First-principles data

Crystal & Symmetry & Method & Result \\
\hline
cubic potassium hexaiodorhenate & Fm$\bar{3}$m & r2SCAN+rVV10 & maximum on-site magnetic moment 2.10 μB; μ_0M_s 0.00 T; E(lowest non-FM order) − E(FM) -25 meV per magnetic atom \\
monoclinic MnFeCo$_{3}$ & C2/m & r2SCAN & total magnetic moment per atom 2.4 μB/atom \\